cubic PdInSb in F-43m
functional: r²SCAN+rVV10
density: 8.52 g/cm³
cohesion energy: 3.69 eV atom⁻¹
total density of states (TDOS) at EF: 0.315 per eV per atom

trigonal CsSnP in P3m1
functional: optB88-vdW
density: 4.59 g/cm³

orthorhombic TlCuZrS3 in Cmcm
functional: r2SCAN
density: 5.81 g/cm³
formation energy with respect to competing phases: -29 meV per atom
cohesion energy: 4.60 eV atom⁻¹

WC-type ZrTe
functional: r²SCAN+rVV10
density: 7.55 g/cm³
formation energy with respect to competing phases: -50 meV per atom
cohesion energy: 5.28 eV atom⁻¹
total density of states (TDOS) at EF: 0.12 per eV per atom

tetragonal BaMg2SnGe in I4mm
functional: r2SCAN
density: 4.62 g/cm³
cohesion energy: 3.08 eV atom⁻¹
total density of states (TDOS) at EF: 0.194 per eV per atom

Cu5In6 in P4/mmm
functional: PBE
density: 8.02 g/cm³
formation energy with respect to competing phases: 114 meV per atom
cohesion energy: 2.76 eV atom⁻¹
total density of states (TDOS) at EF: 0.35 per eV per atom

rhombohedral Na3MoO3F3 in R3
functional: r²SCAN+rVV10
density: 3.48 g/cm³
cohesion energy: 4.72 eV atom⁻¹

tetragonal La2DyAl in I4/mmm, treated as non-magnetic
functional: r2SCAN
density: 6.58 g/cm³
total density of states (TDOS) at EF: 1.032 per eV per atom